Calculated properties

Ni2Te [Cmcm]; optB86b-vdW (remark: doubtful: it includes the strain energy of another functional's geometry); formation energy: -0.07 eV/atom
monoclinic La3Co2Zn2 [C2/m]; DFT (PBEsol); formation energy: -0.19 eV/atom
orthorhombic HfIrSi [Pnma]; DFT (PBEsol); formation energy: -1.13 eV/atom
Zr2Ru3PdSi2Ge [Amm2]; WC (remark: doubtful: it includes the strain energy of another functional's geometry); formation energy: -0.71 eV/atom
tetragonal Mg2ZrAg [I4/mmm]; PET-OMat-S (machine-learned potential); formation energy: -0.05 eV/atom
monoclinic Ga2AlN3 [Cm], Cm-ordered, unlike-pair fraction 50%; DFT (r2SCAN); formation energy: -1.01 eV/atom
rhombohedral AuSbO2 [R-3m]; hybrid DFT (HSE06); formation energy: 0.30 eV/atom
orthorhombic Rb4ZrTiBi4 [I222]; r2SCAN+SOC; formation energy: -0.46 eV/atom
trigonal Ti2SiCrC4 [P3m1]; DFT (r2SCAN); formation energy: -0.11 eV/atom
trigonal ZrTi3Se6Te2 [P3m1]; rev-vdW-DF2; formation energy: -1.09 eV/atom
monoclinic Pt2Sn3 [P21/m]; r2SCAN+rVV10 (remark: doubtful: it includes the strain energy of another functional's geometry); formation energy: -0.49 eV/atom
monoclinic Au4Sn2BiSb [P2]; DFT (PBEsol); formation energy: -0.08 eV/atom
trigonal IrAg2CuAl4 [P3m1]; DFT (PBEsol); formation energy: -0.29 eV/atom
monoclinic Sr2Zn2As3 [C2/m]; AM05 (remark: doubtful: it includes the strain energy of another functional's geometry); formation energy: -0.79 eV/atom
Ge3Sn4 [P-3m1]; PET-OMat-S (machine-learned potential); formation energy: 0.14 eV/atom
trigonal Al3SbAs2 [P-3m1], P3m1-ordered, unlike-pair fraction 33%; hybrid DFT (HSE06) (remark: doubtful: it includes the strain energy of another functional's geometry); formation energy: -0.19 eV/atom
triclinic C8H10N2Se6 [P1]; MS1 (remark: doubtful: it includes the strain energy of another functional's geometry); formation energy: 0.16 eV/atom
YIn2As3 [I4/mmm]; DFT (r2SCAN); formation energy: -0.65 eV/atom
MgSnCl6 [P312]; DFT (r2SCAN); formation energy: -1.45 eV/atom
tetragonal TiMnSb [P4/nmm]; LAK (remark: doubtful: it includes the strain energy of another functional's geometry); formation energy: 0.02 eV/atom
tetragonal YTiPt2 [P4/mmm]; DFT (PBEsol); formation energy: -0.98 eV/atom
tetragonal Y2MnNi4P3 [P-4m2]; MACE-MPA-0 (machine-learned potential); formation energy: -0.88 eV/atom
trigonal Ta2W3Mo4 [P-3m1]; DFT (PBEsol); formation energy: -0.12 eV/atom
hexagonal TmAuGe [P63mc]; SevenNet-l3i5 (machine-learned potential); formation energy: -0.81 eV/atom